First-principles data

According to HSE, a V_O–N pair near the monoclinic HfO$_2$(001)/amorphous SiO$_2$ heterointerface (1.5 Å from interface 1 in m-HfO$_2$) (remark: one site in one model; a metastable level; the defect moves or rebonds away from this site; includes a wider rearrangement of the stack; this method missed its lab check) has a transition level above valence band of monoclinic HfO2 (+4/+3) of 0.42 eV.